Computed values

harmonic transition-state theory on rev-vdW-DF2 predicts that H2O* + F* -> HF* + OH* on Ir (211) (remark: this method missed its lab check on barriers; the saddle is mainly another motion than the bond's breaking) has a log10 of the forward rate constant in s⁻¹ (200 °C, per site at unit coverages) of 8.4, a log10 of the forward rate constant in s⁻¹ (300 °C, per site at unit coverages) of 8.8, a log10 of the forward rate constant in s⁻¹ (400 °C, per site at unit coverages) of 9.1 and a log10 of the backward rate constant in s⁻¹ (300 °C, per site at unit coverages) of 9.5.

harmonic transition-state theory on r2SCAN+rVV10//rev-vdW-DF2 predicts that CH2CHCHO* → CH2CHCO* + H* on Rh(111) (remark: the same calculation in rev-vdW-DF2 missed its lab check on barriers; the slab's lower magnetic state isn't used) has a log10 of the forward rate constant in s⁻¹ (200 °C) of 11.3, a log10 of the forward rate constant in s⁻¹ (300 °C) of 11.7, a log10 of the forward rate constant in s⁻¹ (400 °C) of 11.9, a log10 of the backward rate constant in s⁻¹ (300 °C, per site at unit coverages) of 7.8 and a log10 of the reaction probability per collision from the gas (300 °C) of 0.0.

harmonic transition-state theory on optB88-vdW//rev-vdW-DF2 gives CHCHCHCO* → CCHCHCO* + H* on Ru(0001) (remark: the same calculation in rev-vdW-DF2 missed its lab check on barriers) a log10 of the forward rate constant in s⁻¹ (200 °C) of 11.1, a log10 of the forward rate constant in s⁻¹ (300 °C) of 11.5, a log10 of the forward rate constant in s⁻¹ (400 °C) of 11.8 and a log10 of the backward rate constant in s⁻¹ (300 °C, per site at unit coverages) of 7.8.

harmonic transition-state theory on optB88-vdW//rev-vdW-DF2 predicts that the reaction Al(N(CH3)3)* → Al* + N(CH3)3* on W(110) (remark: the same calculation in rev-vdW-DF2 missed its lab check on barriers; the barrier may be too low, as DFT didn't follow the whole path) has a log10 of the forward rate constant in s⁻¹ (200 °C) of 3.3, a log10 of the forward rate constant in s⁻¹ (300 °C) of 5.0, a log10 of the forward rate constant in s⁻¹ (400 °C) of 6.2 and a log10 of the backward rate constant in s⁻¹ (300 °C, per site at unit coverages) of 7.8.

harmonic transition-state theory on RPBE//rev-vdW-DF2 predicts that C2H5* + O* -> C2H4* + OH* on Mo (110) has a log10 of the forward rate constant in s⁻¹ (200 °C, per site at unit coverages) of 0.3, a log10 of the forward rate constant in s⁻¹ (300 °C, per site at unit coverages) of 2.6, a log10 of the forward rate constant in s⁻¹ (400 °C, per site at unit coverages) of 4.2 and a log10 of the backward rate constant in s⁻¹ (300 °C, per site at unit coverages) of 8.4.

harmonic transition-state theory on r2SCAN+rVV10//rev-vdW-DF2 predicts that the reaction Ti(N(CH3)2)3(NH2)(Cp)* → Ti(HN(CH3)2)(N(CH3)2)2Cp(NH)* on N/Ti-terminated TiN(100) (remark: the same calculation in rev-vdW-DF2 missed its lab check on barriers; further bonds break past the saddle) has a log10 of the forward rate constant in s⁻¹ (200 °C) of 1.5, a log10 of the forward rate constant in s⁻¹ (300 °C) of 4.0, a log10 of the forward rate constant in s⁻¹ (400 °C) of 5.7 and a log10 of the backward rate constant in s⁻¹ (300 °C) of -5.1.

harmonic transition-state theory on rev-vdW-DF2 predicts that the reaction Ti(CH3)Cl2* → TiCl2* + CH3* on Al-terminated Al3Ti(110) (remark: this method missed its lab check on barriers) has a log10 of the forward rate constant in s⁻¹ (200 °C) of 8.1, a log10 of the forward rate constant in s⁻¹ (300 °C) of 9.1, a log10 of the forward rate constant in s⁻¹ (400 °C) of 9.8 and a log10 of the backward rate constant in s⁻¹ (300 °C, per site at unit coverages) of 9.8.

harmonic transition-state theory on rev-vdW-DF2 predicts that N2* decomposition into 2 N* over N-covered, Si-terminated tetragonal MoSi2(112) (9.7 N/nm² before reaction) (periodic surface cell of 1.24 square nanometres) (remark: this method missed its lab check on clean surfaces' barriers; the surface itself rearranges; the layer has a lower arrangement that the search missed; may include a further rebuilding of the surface) has a log10 of the forward rate constant in s⁻¹ (200 °C) of 0.5, a log10 of the forward rate constant in s⁻¹ (300 °C) of 1.9 and a log10 of the forward rate constant in s⁻¹ (400 °C) of 2.9.

harmonic transition-state theory on optB88-vdW//rev-vdW-DF2 predicts that the reaction Ta(CH3)(NH2)Cl2* → Ta(CH3)(NH)Cl2* + H* on N-terminated ε-TaN(10-11) (remark: the same calculation in rev-vdW-DF2 missed its lab check on barriers) has a log10 of the forward rate constant in s⁻¹ (200 °C) of 2.9, a log10 of the forward rate constant in s⁻¹ (300 °C) of 4.7, a log10 of the forward rate constant in s⁻¹ (400 °C) of 5.9 and a log10 of the backward rate constant in s⁻¹ (300 °C, per site at unit coverages) of -8.1.

harmonic transition-state theory on rev-vdW-DF2 gives the surface reaction NH3* + I* → NH2* + HI* on the Ru/Si-terminated (110) surface of CsCl-type RuSi (remark: this method missed its lab check on barriers) a log10 of the forward rate constant in s⁻¹ (200 °C, per site at unit coverages) of -6.4, a log10 of the forward rate constant in s⁻¹ (300 °C, per site at unit coverages) of -3.2, a log10 of the forward rate constant in s⁻¹ (400 °C, per site at unit coverages) of -1.0 and a log10 of the backward rate constant in s⁻¹ (300 °C, per site at unit coverages) of 11.3.

harmonic transition-state theory on optB88-vdW//rev-vdW-DF2 predicts that the reaction SiIN(CH3)2* → N(CH3)2* + SiI* on Si/Ti-terminated C54-TiSi2(131) (axes a < b < c) (remark: the same calculation in rev-vdW-DF2 missed its lab check on barriers; a bond is so stretched that an adsorbate may be little more than its pieces; the barrier may be far too high, as the path may not begin at the reactant's lowest pose) has a log10 of the forward rate constant in s⁻¹ (200 °C) of -3.8, a log10 of the forward rate constant in s⁻¹ (300 °C) of -0.7 and a log10 of the forward rate constant in s⁻¹ (400 °C) of 1.6.

harmonic transition-state theory on r2SCAN+rVV10//rev-vdW-DF2 gives dissociation of adsorbed CH2N into adsorbed CH2 and an adsorbed N atom on Si-terminated PtSi(011) (axes b < a < c) (remark: the same calculation in rev-vdW-DF2 missed its lab check on barriers; the surface itself rearranges; a much lower path may exist) a log10 of the forward rate constant in s⁻¹ (200 °C) of -12.8, a log10 of the forward rate constant in s⁻¹ (300 °C) of -8.5 and a log10 of the forward rate constant in s⁻¹ (400 °C) of -5.4.